Formula & Space group & Theory & Remark & Enthalpy of formation [eV/atom] \\
\hline
NaLiZnSeS & Cm & r2SCAN meta-GGA & - & -1.2 \\
TiNbV$_2$N$_4$ & P3m1, no. 156 & HSE06 hybrid DFT & - & -1.2 \\
ordered Cd$_{0.6}$Hg$_{0.4}$S$_{0.8}$Te$_{0.2}$ & R3m, no. 160 & TM & doubtful: it includes the strain energy of another functional's geometry & -0.4 \\
ordered GeS$_{0.125}$Se$_{0.375}$Te$_{0.5}$ & R$\bar{3}$m, no. 166 & rev-vdW-DF2 & - & -0.2 \\